Within optB88-vdW//rev-vdW-DF2, MoBr₄(ads) → MoBr₃(ads) + Br(ads) on Mo(110) at a N precoverage of 8.0 nm⁻² (1.12 nm² cell) (remark: the same calculation in rev-vdW-DF2 missed its lab check on clean surfaces' barriers; the saddle has no imaginary mode on a rigid slab; the layer rearranges into a higher form than its reference, and a lower one may exist; the clean surface's value is doubtful) is found to have a transition-state energy relative to that on the clean surface, both referenced to the gas phase of 3.34 eV. HI_ads → H_ads + I_ads on I-precovered Ru(0001), with 5.9 × 10^14 I atoms/cm² already on the surface (1.02 nm² cell) was studied in rev-vdW-DF2 (remark: this method missed its lab check on clean surfaces' barriers; the clean surface's value is doubtful; the saddle is mainly another motion than the bond's breaking), where its transition-state energy relative to that on the clean surface, both referenced to the gas phase equals 0.23 eV. the reaction NH3* + F* → NH2* + HF* on Rh(111) precovered with 6.0 N per nm² (1.01 nm² cell) was studied in r2SCAN+rVV10//rev-vdW-DF2 (remark: the same calculation in rev-vdW-DF2 missed its lab check on clean surfaces' barriers; the layer has a lower arrangement that the search missed; the slab's lower magnetic state isn't used), where its transition-state energy relative to that on the clean surface, both referenced to the gas phase equals 0.23 eV. the elementary step HCHO* → HCO* + H* on CH-covered Ir(111) with 3.9 preadsorbed CH per nm² (1.03 nm² cell) was studied in optB88-vdW//rev-vdW-DF2 (remark: the same calculation in rev-vdW-DF2 missed its lab check on clean surfaces' barriers; the saddle is mainly another motion than the bond's breaking; the clean surface's value is doubtful), where its transition-state energy relative to that on the clean surface, both referenced to the gas phase equals 0.17 eV.